DFT results

compound & space group & method & calculated offset of the absorption onset above the band gap [eV] & direct absorption edge (α = 10 μm⁻¹) [eV] & direct absorption coefficient at 589 nm [per μm] & ideal solar cell efficiency η (thickness L = 0.5 μm, direct absorption) [%] \\
\hline
Li3YBi2Se6 & No. 12 & r²SCAN shifted to the HSE06 gap & 0.45 & 2.86 & 0.00 & 7.6 \\
Ag2PdAlF6 & No. 2 & r²SCAN shifted to the HSE06 gap & 0.29 & 3.30 & 0.00 & 6.7 \\